{"compound": "La₂ScAlO₆", "space_group": "I4/m", "system": "under uniaxial strain of -1% in the [100] direction", "method": "MACE-MPA-0+D3(BJ) (machine-learned potential)", "atomic volume [Å³/atom]": 11.9}
{"compound": "PbGePAs", "space_group": "R3m", "method": "PBE0", "computed band gap Eg [eV]": 1.54}
{"compound": "Sc₂Ge₂Te₅", "space_group": "P3̄m1", "method": "LDA", "electron effective mass [m_e]": 0.51}
{"compound": "Al₂NP", "space_group": "R3m", "system": "+3% equibiaxial strain in (0001)", "method": "HSE06", "computed band gap Eg [eV]": 0.40}